First-principles data

crystal, space group, case, functional, remark, result
RuSi (ruthenium monosilicide), "Pm3̄m, No. 221", "brittle cleavage parallel to the (100) crystallographic plane, cut between atomic planes 1.46 Å apart, with Ru outermost on one side and Si on the other", r²SCAN, r2SCAN probably overstates the clean faces' magnetism, tensile stress across the cleavage plane when rigidly opened by 0.15 Å 27.4 GPa; tensile stress across the cleavage plane when rigidly opened by 0.3 Å 38.8 GPa; tensile stress across the cleavage plane when rigidly opened by 0.45 Å 42.3 GPa; tensile stress across the cleavage plane when rigidly opened by 0.49 Å 42.6 GPa; tensile stress across the cleavage plane when rigidly opened by 0.6 Å 41.7 GPa; tensile stress across the cleavage plane when rigidly opened by 0.8 Å 37.7 GPa
a-In-Zn-O (cation ratio In:Zn = 1:2), -, "O atom (bonded to 1 In and 3 Zn; 3.92 Å from the defect) at interstitial H (charge +1; as a hydroxyl; nearest metals Zn at 2.4 Å, Zn at 2.6 Å, Zn at 2.6 Å, Zn at 2.6 Å and Zn at 2.7 Å)", r²SCAN, "not checked against measurements; a learned potential made the glass; the structure isn't a minimum in HSE06; without the cell's charged background, about 0.2 eV higher per unit of positive charge; with the core hole its sign may differ", initial-state oxygen 1s core-electron binding energy minus its mean value in the film without defects 0.13 eV; initial-state O 1s core-level binding energy shift relative to the same atom in the defect-free structure 0.09 eV
ZnInGaO₄ (indium gallium zinc oxide), "R3m, No. 160", gallium-site lanthanum, r2SCAN with HSE06 band edges + a polaron self-interaction correction, -, "zero-phonon line for electron capture in charge state +1 2.59 eV; lattice reorganization energy λ (e⁻ capture, initial q = +1) 1.31 eV; average phonon energy for electron capture in charge state +1 36 meV; S (Huang–Rhys, lower bound) for e⁻ capture at q = +1 36.2; classical NMP barrier (e⁻ capture, initial charge state +1) 0.31 eV; emission FWHM at room temperature for electron capture in charge state +1 0.66 eV"
gas-phase dissociative electron attachment e⁻ + SiMe2(OH) → SiMe(OH)⁻ + CH3, -, -, CCSD(T)//ωB97X-D3(BJ), not checked against measurements, thermodynamic threshold (T = 0 K) 2.14 eV
bare NiAl(110), -, "Cl atom (in Cl2Ga; bonded to Ga, and to Al of the surface) of reacted GaCl3 (split into Cl2Ga (on Al and Ni) and Cl (on Al and Ni)), coverage 1.08 per nm²", r2SCAN ΔSCF on r2SCAN+rVV10 geometries, "its lab check passed, but had no case like this; other products may be lower", Fermi-referenced Cl 2p3/2 XPS binding energy calibrated to a single measured peak 198.61 eV
reaction SiClBr₂I(g) + e⁻ → SiBr₂I⁺(g) + Cl⁻(g) + e⁻, -, -, PBE0-D3(BJ)//ωB97X-D3(BJ), not checked against measurements, thermodynamic threshold (T = 0 K) 8.33 eV
first transition state in the aqueous cleavage of the Si-Si bond of Si(SiH3)2(OH)-SiH3 (a cluster model of silicon) by HF, -, "2 further explicit waters, etchant at 1 mol/L, associative path; at this point: Si-F forms and 2 H transfers", ωB97M-V/SMD//B3LYP-D4, -, Wiberg bond order between the central Si and the leaving Si 0.93; central Si atomic charge (IAO) 0.69 e; IAO partial charge of the leaving silicon atom 0.34 e; Wiberg bond index of the forming Si–F bond 0.27
Σ7 (321)[-111] symmetric tilt grain boundary in rock-salt TiC, -, -, PBEsol, not checked against measurements, "grain-boundary energy, γGB 2.500 J/m²"